DFT results

Crystal, Space group, Functional, Remark, net magnetic moment μ [μB/atom], measured
Cu6GdO8I, #225, r2SCAN+U, the magnetic order is undecided, 0.2, -
WAl2O6, #136, r2SCAN+rVV10, -, 0.0, -
Fe4LuB, #191, r2SCAN, -, 1.4, "saturation moment per atom 0.87 μB (CeCo4B type, 4.2 K)"
Al2Zn2Ca, #139, r2SCAN, -, 0.0, -
Ga3Ni20B6, #225, r2SCAN, -, 0.0, -
Mg56Si7CN48, #22, r2SCAN, -, 0.0, -
Zr32ZnTe31, #8, r2SCAN, -, 0.0, -
AlTi2C MAX phase, -, r2SCAN, -, 0.0, -
HfMgNa2O4, #10, r2SCAN, -, 0.0, -
PbSe, #63, r2SCAN+rVV10, -, 0.0, -
In2Hg3Se6, #146, HSE06, -, 0.0, -
ScFeLi2O4, #74, r2SCAN+U, -, 0.0, -
La2Pt3Ge, Pmm2, r2SCAN+rVV10, -, 0.0, -
Co4Ti4Ge7, #139, r2SCAN, -, 0.0, -
NaCu9Si3, C2/m, r2SCAN, -, 0.0, -
Ga3Au3Li, #148, r2SCAN, -, 0.0, -
CoCe2Sb4, #115, r2SCAN+rVV10, -, 0.0, -
Mg2OSe, P4/nmm, r2SCAN+rVV10, -, 0.0, -
Pd4SrTe2, #136, r2SCAN, -, 0.0, -
BaGe2, #62, r2SCAN+rVV10, -, 0.0, -
D019 Ti3Ga, P63/mmc, r2SCAN+rVV10, -, 0.0, -
RuZn9Mg17O27, #160, r2SCAN, -, 0.0, -
Sn4HgPb11Te16, #8, HSEsol, -, 0.0, -
SnLaCa2N, #123, r2SCAN, -, 0.0, -